[HSE06] Sr4Br7Cl in Pm: highest zone-centre vibration of the computed cell = 174.5 cm⁻¹, energy of mixing from SrBr2 and SrCl2 in the Pnma structure = 2.318 meV/atom
[DD-r2SCANH] cubic Hf3TiRh4P4 in P-43m, cubic, at the lattice parameters of Hf3TiRh4As4: theoretical smallest direct gap = 1.429 eV
[PET-OMAD-S (machine-learned potential)] rhombohedral SrPd2Sb in R-3m, rhombohedral: volume = 23.3 Å³ per atom
[PBEsol] hexagonal Zr3C2S in P6_3/mmc, hexagonal: bulk modulus = 194 GPa
[PBEsol] tetragonal Ca2SiTe4 in I-42m, tetragonal: hole mass (harmonic mean over directions) = 1.038 m_e
[BLYP] cubic SrCu4Ag in F-43m, cubic, at the lattice parameters of SrPd4Ag: density of states within about 0.2 eV of the Fermi level = 0.482 states/eV per atom
[HSE06] Cs2SnF3Br in I4mm: theoretical band gap = 4.45 eV
[HSE06] monoclinic MgPb5SSe5 in P2/m, monoclinic: shortest distance from S to its first shell of neighbours = 2.963 Å, longest distance from S to its first shell of neighbours = 3.006 Å
[MACE-MPA-0 (machine-learned potential)] trigonal BaOsAsO6 in P312, trigonal (remark: not the ground state; without LO-TO splitting): highest zone-center phonon = 661 cm⁻¹
[r²SCAN] PtCoO2 delafossite, +1.5% equibiaxial strain in (10-10): lowest optical phonon at the zone centre (negative if imaginary) = 160.5 cm⁻¹
[PBEsol] hexagonal YN (yttrium nitride) in P6_3/mmc, hexagonal, +4.5% [1-100]/[11-20] shear strain: energy relative to the unstrained cell = 1.945 meV/atom, shear stress = 0.828 GPa
[HSE06+D3(BJ)] monoclinic TaNbCTe2 in C2/m, monoclinic: theoretical band gap = 0.00 eV
[MVS] rutile ruthenium(IV) oxide, +5.4% [110]/[001] shear strain: density of states within about 0.2 eV of the Fermi level = 0.554 states/eV per atom
[r2SCAN+D3(BJ)-ATM] tetragonal AgGaI4 in I-4, tetragonal, under an applied pressure of 3 GPa: static dielectric constant = 6.4
[HSE06] In2AlN3 in P3m1, -1.5% uniaxial strain along [0001], other dimensions held: theoretical smallest direct gap = 1.470 eV
[PBEsol] monoclinic YAl2GaN4 in Pm, monoclinic: electron effective mass = 0.26 electron masses
[r²SCAN] tetragonal FeRh3Al2 in P4/mmm, tetragonal, +3% strain along [100], no Poisson relaxation: density of states within about 0.2 eV of the Fermi level = 0.392 states/eV per atom, spin polarisation near the Fermi level = -42.87 %, largest spin moment on one atom = 3.474 μB, energy relative to the unstrained cell = 11.11 meV/atom, uniaxial stress, positive in tension = 8.166 GPa
[r²SCAN] rhombohedral Ba2BiI in R-3m, rhombohedral: shear modulus (Hill average) = 12.04 GPa, Young's modulus (Hill average) = 30.26 GPa, elastic constant C11 = 40.23 GPa, elastic constant C12 = 12.79 GPa, elastic constant C13 = 14.17 GPa
[SevenNet-l3i5+D3(BJ) (machine-learned potential)] Cd6S2Te3Se in P1: lowest optical phonon at the zone centre (negative if imaginary) = 25.75 cm⁻¹
[HSE12s] BaAsO3 in Fm-3m: theoretical band gap = 1.39 eV
[HSE06] hexagonal YScCO in P6_3mc, hexagonal: elastic Debye temperature = 538.8 K
[r²SCAN] BaAsH in P21/m: electron effective mass = 0.45 electron masses
[PBEsol] tetragonal YScCu2O2Te2 in P4mm, tetragonal (remark: doubtful): static dielectric constant = 25.5
[optPBE-vdW] orthorhombic Sr2NiO3 in Immm, orthorhombic: magnetic moment = 0.03 μB per atom